revTPSS predicts that SnGe7Si2 in No. 160 (+2% biaxial strain in the (0001) plane) (remark: doubtful) has a mean density of states in a window of roughly ±0.2 eV centred on E_F of 0.038 states/eV per atom.
DFT-LDA gives PtAl5 in P4/mmm (on the lattice of NiAl5) a mean density of states in a window of roughly ±0.2 eV centred on E_F of 0.380 states/eV per atom.
GGA-PBEsol predicts that TaGa3 in No. 139 has a mean density of states in a window of roughly ±0.2 eV centred on E_F of 0.192 states/eV per atom.
GGA-PBEsol gives LiAgF3 in No. 161 a mean density of states in a window of roughly ±0.2 eV centred on E_F of 0.496 states/eV per atom.
LAK gives TaWMo in No. 42 (+3% uniaxial strain along [100]) a mean density of states in a window of roughly ±0.2 eV centred on E_F of 0.487 states/eV per atom and an avg. Fermi velocity v_F of 6.842 10⁵ m/s.
DFT-LDA predicts that Mn2Fe5 in No. 166 (+1.5% uniaxial strain along [0001]) (remark: doubtful) has a mean density of states in a window of roughly ±0.2 eV centred on E_F of 1.744 states/eV per atom.
DFT-LDA predicts that Hf4WSi5 in No. 166 (at 9 GPa) has a mean density of states in a window of roughly ±0.2 eV centred on E_F of 0.321 states/eV per atom.
GGA-PBE gives Hf2S in No. 194 a mean density of states in a window of roughly ±0.2 eV centred on E_F of 0.440 states/eV per atom.
GGA-PBEsol gives a sheet of NbMoTe4 (+2% biaxial strain in its plane) a mean density of states in a window of roughly ±0.2 eV centred on E_F of 0.764 states/eV per atom, a strain energy per atom of 7.393 meV per atom and an average in-plane stress σ_2D (+ tensile, − compressive) of 1.643 N/m.
r²SCAN predicts that Y4PTe3 in No. 221 (remark: doubtful) has a mean density of states in a window of roughly ±0.2 eV centred on E_F of 0.426 states/eV per atom.
LDA+U predicts that Bi2RuFeO6 in No. 123 has a mean density of states in a window of roughly ±0.2 eV centred on E_F of 0.384 states/eV per atom, a spin polarization P close to the Fermi level of -5.47 % and a maximum site-projected spin moment of 4.102 μ_B.
DFT-LDA predicts that Cd2SSe in No. 123 (at 2 GPa) (remark: doubtful) has a mean density of states in a window of roughly ±0.2 eV centred on E_F of 0.157 states/eV per atom.
GGA-PBEsol gives Fe6GeSi in P4/mmm (+2% biaxial strain in the (001) plane, other dimensions held) a mean density of states in a window of roughly ±0.2 eV centred on E_F of 0.779 states/eV per atom, a spin polarization P close to the Fermi level of -66.25 %, a maximum site-projected spin moment of 2.198 μ_B, a strain energy per atom of 11.91 meV per atom and a mean in-plane normal stress in the tension-positive convention of 8.190 GPa.
AM05 gives ZrNbCSi in No. 160 a mean density of states in a window of roughly ±0.2 eV centred on E_F of 0.727 states/eV per atom and an avg. Fermi velocity v_F of 3.166 10⁵ m/s.
DFT-LDA gives γ′-TiNi3 a mean density of states in a window of roughly ±0.2 eV centred on E_F of 0.455 states/eV per atom and an avg. Fermi velocity v_F of 2.005 10⁵ m/s.
r²SCAN predicts that HfZrTi2N4 in No. 8 (-1.5% uniaxial strain along [010]) has a mean density of states in a window of roughly ±0.2 eV centred on E_F of 0.377 states/eV per atom.